When Nb9O21(AsO4) (space group C2, monoclinic) is calculated with r²SCAN, the volumetric mass density is 4.59 g/cm³, the energy relative to the most stable decomposition products is -13 meV per atom and the atomisation energy per atom is 6.51 eV/atom. When LuHgIn (space group P63mc) is calculated with r²SCAN, the formation energy from the elements is -0.47 eV/atom. When HfH2Te (space group R3m) (gap: HSE06, wavelength: 1550, thickness: 500) is calculated with an independent-particle absorption spectrum (r2SCAN+rVV10, shifted to HSE06's gap), the calculated optical absorption edge minus bandgap is 0.53 eV, the refractive index n (λ = 1550 nm) is 4.24 and the birefringence at a wavelength of 1550 nm is 0.795. We ran HSE06 on ZnWO4 (space group P2/c, monoclinic) and found that its ion-clamped dielectric constant is 4.44, its frequency of the softest optical mode at the Brillouin-zone center is 84 cm-1 and its highest Γ-point phonon frequency including LO–TO splitting is 927 cm-1. We ran Meep, on r2SCAN with the gap of HSE06 on MgCd2Te3 (space group Cc) and found that its extinction ratio of the wire-grid polarizer at 193 nm is 25.9 dB and its wire grid polariser transmission at 193 nm is 29 %. We ran DD-r2SCANH on scheelite-type DyNbO4 (remark: 4f levels left out) and found that its bandgap difference (lowest direct − fundamental, DD-r2SCANH) is 0.18 eV. When In2AlP3 (space group Imm2, orthorhombic) (temperature: 300, grain: 20) is calculated with Boltzmann equation in the hybrid HSE06, the direction-averaged lattice thermal conductivity κ_lat at 300 K from the HSE06 phonon BTE is 35.21 W/(m K), the phonon thermal conductivity κ_ph in the direction where it is lowest, from the Boltzmann equation with HSE06 at 300 K is 31.27 W/(m K), the HSE06 Boltzmann-transport lattice thermal conductivity anisotropy (highest/lowest direction) at 300 K is 1.36, the average phonon linewidth-to-frequency ratio at 300 K from the Boltzmann transport equation with HSE06 is 0.54 %, the off-diagonal share of the lattice thermal conductivity at 300 K in an HSE06 BTE calculation is 0.13 % and the isotropically averaged κ_ph for 20 nm grains at 300 K at the HSE06 level is 3.71 W/(m K). We ran r²SCAN on the (001) surface of HoFe6Ga6 (space group Immm) and found that its surface formation energy is 1.69 J/m^2. When CdInSbTe (space group R3m, rhombohedral) is calculated with an independent-particle absorption spectrum (r2SCAN, shifted to HSE06's gap), the calculated optical absorption edge minus bandgap is 0.08 eV, the birefringence at a wavelength of 589 nm is 0.121 and the refractive index n (λ = 589 nm) is 3.56. When the (210) surface of Cd3ZnO4 (space group Pmn21) is calculated with r²SCAN, the IP is 5.67 eV. We ran r²SCAN on LiCa3In (space group Cmcm, orthorhombic) and found that its net magnetic moment μ is 0.00 μB per atom. When Hf3Si2 (space group P4/mbm, tetragonal) is calculated with r²SCAN, the formation energy from the elements is -0.84 eV/atom.